Computed values

antipolar orthorhombic (Pbca) HfO2 with Nb on 6.25% of the cation sites and N on 3.12% of the anion sites, stress-free, one quasi-random Hf30Nb2O62N2 cell | DFT-LDA (remark: not checked against measurements) | shortest axis of the pseudocubic unit cell: 4.942 Å | intermediate pseudo-cubic cell parameter: 4.997 Å | longest pseudocubic axis: 5.174 Å
low-density a-InGaZnO4 (ρ = 4.75 g/cm³), Ga atom (bonded to 4 O at 1.81 to 1.89 Å), pristine, quenched model 6 | LAK on r2SCAN geometries (remark: such values missed their lab check; a learned potential made the glass) | C_Q(⁷¹Ga): -17.9 MHz
monoclinic (P21/c) ZrO2 with Sr on 6.25% of the cation sites and Mo on 6.25% of the cation sites, stress-free, one quasi-random Zr28Sr2Mo2O64 cell | HSE06 hybrid DFT | mean static relative permittivity at constant strain: 22.6 | lowest eigenvalue of the clamped static dielectric tensor: 17.9 | intermediate principal value of the clamped static dielectric tensor: 23.9 | highest principal static k value at fixed strain: 26.0
one Ir atom on free-standing monolayer 1H-MoTe2 with O in place of one Te of the upper face | RPBE on r2SCAN+rVV10 geometries (remark: not checked against measurements; may not be converged) | barrier to cross the sheet from its most stable binding site: 1.28 eV
gas-phase reaction AlMe2(OiPr) + H2O → AlMe2(OH) + iPrOH | ωB97M(2)//PBE0-D3(BJ) (remark: not checked against measurements; the saddle lies below the separated products; the reactants first form a complex; the barrier from the reactants' complex may be much higher) | HTS − ΣH(separated reactants) at 298 K, one step: -53.8 kJ/mol
SiH4(ads) on the mixed Mo–Si termination of tetragonal MoSi2(110) | detailed balance with unit sticking on rev-vdW-DF2 (remark: this method missed its lab check on binding energies) | log10(kd/s⁻¹) for desorption at 200 °C: 1.9 | log10(kd/s⁻¹) for desorption at 300 °C: 4.3 | log10(kd/s⁻¹) for desorption at 400 °C: 5.9
α-alumina, germanium–hydrogen defect pair (Ge_Al–H_i), charge -2, atom: Al with 1 H at 1.72 Å and 6 O at 1.90 to 2.05 Å, 1.7 Å from the defect | HSE06 ΔSCF on r2SCAN geometries (remark: such values missed their lab check, which had only other elements) | Al 2p core-level binding energy shift from the defect-free crystal: -0.60 eV
InFCl + Cl⁻ channel of DEA to gaseous InFCl2 | PBE0-D3(BJ)//ωB97X-D3(BJ) (remark: not checked against measurements) | 0 K thermochemical limit for the reaction: 0.04 eV
clean ruthenium (0001) surface, reaction HfCp(NMe2)3 → C11H22HfN3* + H* (by C-H scission; HfCp(NMe2)3 = (cyclopentadienyl)tris(dimethylamido)hafnium) at a full inhibitor layer of trimethoxy(propyl)silane (bound by Si(nPr)(OMe)3 → SiC6H15O3* + ½ H2; 1.9 per nm²), supercell area 1.57 nm², p_gas = 10 Pa | transition-state theory on optB88-vdW//r2SCAN+rVV10 (remark: not checked against measurements; an unconfirmed saddle; assumes that the H is carried off; the inhibitors move aside, over an unknown barrier; with estimated vibrations) | log10 of the site-normalized net reaction rate in s⁻¹ at 150 °C, with competing channels neglected: -16.2 | log10 of the site-normalized net reaction rate in s⁻¹ at 250 °C, with competing channels neglected: -14.5 | log10 of the site-normalized net reaction rate in s⁻¹ at 350 °C, with competing channels neglected: -13.2
amorphous Si3N4 with 4.3 NH2 and 4.3 NH per nm², (cyclopentadienyl)tris(dimethylamido)hafnium adsorbed on a full inhibitor layer of pivalic acid (bound by tBuCOOH + NH2* → C5H9O2* + NH3; 3.4 per nm²), less one molecule per cell,, 1.16 nm² cell | optB88-vdW//r2SCAN+rVV10 (remark: not checked against measurements; one patch of a glass that a learned potential made; the slab has a lower form) | non-dissociative adsorption energy (negative if bound): -1.15 eV
a free-standing (110) film of 8 cation layers cut from monoclinic (P21/c) Hf0.5Zr0.5O2, Hf and Zr in alternate planes, with 3 × (O replaced by 2 F) on each face per 38 Å² cell | one-shot HSE06 on r2SCAN+rVV10 orbitals and geometries (remark: not checked against measurements; the k-mesh can miss a band edge) | ionization energy (IE) on the side with the higher vacuum energy: 10.70 eV | depth of the valence band maximum below the lower of the two surface vacuum levels: 10.53 eV | electron affinity referenced to the higher of the slab's two vacuum levels: 4.97 eV | electron affinity (EA) on the lower-vacuum-level side: 4.79 eV | calculated band gap (counting any surface states): 5.73 eV
4H-silicon carbide (P63mc), titanium interstitial defect, 4H polytype, charge +2, spin 1, about C3v symmetry, nucleus: C with 4 Si at 1.78 to 1.90 Å, 3.99 Å from the atom with the most spin, mean of 3 alike | HSE06 hybrid DFT | isotropic ¹³C hyperfine coupling constant: 4.95 MHz | anisotropic ¹³C HFC A_aniso (A∥ = A_iso + 2A_aniso): 0.70 MHz | Voronoi spin population of the atom: 0.008 electrons | atomic s spin population ρs (PAW sphere): 0.001 electrons | l = 1 component of the spin population in the atom's PAW sphere: 0.004 electrons
thermal ALD cycle Mo(C6H6)2 / purge / NH3 / purge for Mo on Mo(110), doses: 10 Pa for 2 s then 100 Pa for 10 s, with 5 s purges | a mean-field microkinetic model on r2SCAN+rVV10//rev-vdW-DF2 (worse than guessing on published processes) (remark: this model missed its lab check; the model has no sink for the precursor's carbon, so any that stays limits growth; no growth of Mo, with solid MoN favoured; that may be false, as this functional puts deposition too far uphill; the lack of growth may be false, as a ligand can't leave in the model) | net growth per cycle (GPC) of Mo at 100 °C: 0.00 atoms/nm²
freestanding HfO2 membrane with (100) faces and 6 cation layers, derived from the antipolar orthorhombic Pbca polymorph, indexed with a = 10.0 Å, b = 5.2 Å, c = 5.0 Å, 1 × (O → 2 Cl) per 26 Å² surface cell on each side | HSE06 on r2SCAN+rVV10 geometries (remark: not checked against measurements) | surface energy (mean of both faces, relative to the crystal and free HCl and H2O at 0 K): 1.18 J m-2 | E_rel w.r.t. bulk monoclinic P21/c, HCl(g) and H2O(g) at 0 K: 379.9 meV per cation | energy of the parent bulk crystal relative to the bulk monoclinic (P21/c) phase: 57.8 meV per cation | E_sub per substitution of 2 Cl for one O on the pristine slab, using HCl and producing H2O (negative when energetically favoured): -1.269 eV | magnitude of the vacuum potential step across the slab: 0.00 eV | ΔIP vs. bare film (bulk VBM reference, mean of both surfaces): 1.09 eV
InGaZnO4 (R3m) with Sn on 11.1% of the Zn sites (1.4×10²¹ cm⁻³), crystal with Ga and Zn in separate layers, periodic array of neutral dopants, at the undoped r2SCAN lattice, no spin-orbit coupling | HSE06 on r2SCAN geometries (remark: not checked against measurements; its carriers just fill a band of the ordered array, and might be free in a random alloy) | calculated ΔEg on doping (host-like band edges): -0.452 eV | calculated gap between occupied and unoccupied bands of the doped supercell at the sampled k-points: 0.693 eV
hexagonal lanthanum oxide (P-3m1), iron-on-lanthanum substitution, most stable geometry for each charge state | HSE06 hybrid DFT (remark: the supercell may bias an open shell's anisotropy; a charge isn't stable at this strain; not checked against measurements) | (+2/+1) charge transition level above the VBM at -2% biaxial strain in the (001) plane: 0.626 eV
a single Ir adatom on two layers of pseudomorphic Rh on Ir(111) | r2SCAN+rVV10 (remark: this method missed its lab check on metal adatoms; the program warned about an electronic state; functionals disagree on its spin; the slab's magnetism may be an artefact; the added element's arrangement is assumed) | Ead, free-atom reference (negative for exothermic adsorption): -5.440 eV
stepped Si(001)-(2×1) with nonrebonded SB steps, H-terminated except at the reaction site, reaction Ge2H6(g) → Ge2H5* + H* (dissociative adsorption) at two neighbouring atoms of a step's edge (bare Si and bare Si), periodic surface cell, 4.73 nm² | RPBE//r2SCAN+rVV10 (remark: not checked against measurements) | E_ads before reaction (negative = bound): 0.34 eV | reaction energy from separated reactants to product: -1.75 eV
a stack of amorphous HfO2 between W(110) electrodes, interface 2 | LAK (remark: one small model of the interface; the same calculation in HSE06 failed its lab check) | SBH for electrons at the metal/oxide contact: 1.19 eV
HfF4 bulk phase (C2/c), etch reaction HfF4(s) + 2 CH4(g) → HfF2(CH3)2(g) + 2 HF(g) | r2SCAN+rVV10 | overall reaction energy, normalized per atom removed: 7.43 eV
In-Ga-Zn oxide (amorphous, 1:3:2 metal atomic ratio), Zn atom (neighbours O at 1.89, 1.90, 1.97 and 2.08 Å; nearest metal Ga at 2.80 Å; 2.67 Å from the defect) at interstitial H (charge 0; as H on metal; nearest metals Zn at 1.9 Å, Zn at 2.5 Å, Ga at 2.5 Å, Zn at 2.7 Å and Ga at 3.0 Å) | HSE06 on r2SCAN geometries (remark: a learned potential made the glass; the structure isn't a minimum in HSE06; this form is never the stable one in HSE06) | s contribution to the local spin moment in the PAW sphere: -0.002 electrons | p contribution to the atom's net spin in its projector augmented-wave (PAW) sphere: -0.001 electrons | d contribution to the atomic spin moment inside the PAW sphere: 0.003 electrons
gallium atom replacing selenium in a free-standing 2H-WSe2 monolayer | r2SCAN+rVV10 (remark: such values missed their lab check) | (1−/2−) CTL above the VBM: 2.33 eV | (1−/2−) CTL below the CBM: -0.62 eV | (-1/-2) charge transition level relative to the vacuum level: -3.02 eV
SiF3I(ads) → SiF3(ads) + I(ads) on NiSi(111) with mixed Ni/Si termination | RPBE//rev-vdW-DF2 (remark: not checked against measurements) | reaction energy at infinite separation of the adsorbed species: -1.40 eV
surface reaction Al(CH3CH(CH2)CH3)Cl2(ads) → Al(CH3CH(CH2)CH3)Cl(ads) + Cl(ads) on aluminum-terminated Al3Ti(110) | harmonic transition-state theory on optB88-vdW//rev-vdW-DF2 (remark: the same calculation in rev-vdW-DF2 missed its lab check on barriers) | log10 kf(200 °C) in s⁻¹: 10.5 | log10 kf(300 °C) in s⁻¹: 10.9 | log10 kf(400 °C) in s⁻¹: 11.2 | log10 of the reverse reaction rate per site in s⁻¹ at unit coverages and 300 °C: 12.5 | common logarithm of the reaction probability per molecule striking the surface from the gas at 300 °C: 0.0
lone Pd adatom at a step of W(110) whose edge runs along a close-packed row | transition-state theory on PBEsol with r2SCAN+rVV10's prefactor (remark: the same calculation in r2SCAN+rVV10 missed its lab check on barriers) | terrace diffusion hop rate per path at 25 °C: 2400 s⁻¹ | terrace diffusion hop rate per path at 100 °C: 130000 s⁻¹ | terrace diffusion hop rate per path at 250 °C: 1.3e+07 s⁻¹ | terrace diffusion hop rate per path at 400 °C: 1.6e+08 s⁻¹
cyclo[CH2CH2CH2CH2CH2CH2] adsorbed on Mo/N-terminated β-Mo2N(001) | optB88-vdW//rev-vdW-DF2 (remark: the same calculation in rev-vdW-DF2 missed its lab check on binding energies) | Gibbs adsorption energy within the harmonic approximation at 200 °C and 10 Pa: 0.30 eV | Gibbs adsorption energy within the harmonic approximation at 300 °C and 10 Pa: 0.53 eV | Gibbs adsorption energy within the harmonic approximation at 400 °C and 10 Pa: 0.75 eV
In-Ga-Zn oxide (amorphous, 1:1:4 metal atomic ratio), O atom (bonded to 1 In and 3 Zn; 3.41 Å from the defect) at an O vacancy (charge 0; the missing O was bonded to 4 Zn; nearest metals Zn at 1.7 Å, Zn at 1.9 Å, Zn at 1.9 Å, Zn at 3.0 Å and In at 3.4 Å) | LAK on r2SCAN geometries (remark: such values missed their lab check; a learned potential made the glass; the sign means little, as η is near 1) | electric quadrupole coupling constant C_Q of the O-17 nucleus: -2.81 MHz
niobium (Im-3m) | r2SCAN+SOC (remark: not checked against measurements) | areal ballistic conductance for transport normal to the (001) plane: 1.93 ×10¹⁵ S/m² | areal ballistic conductance for transport normal to the (110) plane: 1.87 ×10¹⁵ S/m² | areal ballistic conductance for transport normal to the (111) plane: 1.87 ×10¹⁵ S/m² | orientation-averaged ballistic conductance per unit area: 1.89 ×10¹⁵ S/m²
the aqueous cleavage of the Zr-N bond of Zr(OH)3-NH2 (a cluster model of the oxidised surface of a nitride of Zr) by OH⁻, 3 further explicit waters, etchant at 1 mol/L, hydrolysis | PBE0-D3(BJ)/SMD//B3LYP-D4 (remark: this method missed its lab check; the metal has fewer neighbors than in many solids, so may react far more easily than its film; the metal may hold too few waters; ωB97M-V's barriers on metals are below measured ones) | activation free energy at 25 °C (largest rise from the reactants or any earlier minimum): 36.9 kJ/mol | lg(k/s⁻¹) per bond from Eyring theory at 25 °C and c(etchant) = 1 mol/L: 6.3
rubidium–ruthenium neutral-atom pair in isolation, energetically lowest electronic state obtained | scalar-relativistic r2SCAN | gap from the lowest to the next electron configuration found with the atoms 0.35 Å apart: 0.36 eV | gap from the lowest to the next electron configuration found with the atoms 1.1 Å apart: 0.26 eV | gap from the lowest to the next electron configuration found with the atoms 1.2 Å apart: 0.97 eV | gap from the lowest to the next electron configuration found with the atoms 1.3 Å apart: 0.72 eV | gap from the lowest to the next electron configuration found with the atoms 1.4 Å apart: 0.07 eV | gap from the lowest to the next electron configuration found with the atoms 1.5 Å apart: 0.38 eV
copper–technetium neutral-atom pair in isolation, lowest state found, E(AB) − E(A) − E(B) | scalar-relativistic PBE0 (remark: not checked against measurements) | interatomic potential at 1.3 Å: 29.17 eV | interatomic potential at 1.4 Å: 18.53 eV | interatomic potential at 1.5 Å: 11.52 eV | interatomic potential at 1.6 Å: 6.779 eV | interatomic potential at 1.8 Å: 1.553 eV | interatomic potential at 2 Å: -0.607 eV
O in place of one Al atom in the top plane of the Al/Ru-terminated RuAl(110) surface, O relaxes off the site | RPBE on rescaled rev-vdW-DF2 geometries (remark: the same calculation in rev-vdW-DF2 missed its lab check on pure metals; metastable, as the impurity lies lower away from the site) | substitution energy of O for Al (O referenced to gas-phase H2O minus H2, Al to solid Al): 2.66 eV | impurity segregation energy, E(this site) − E(same site type 4.2 Å deep): -2.32 eV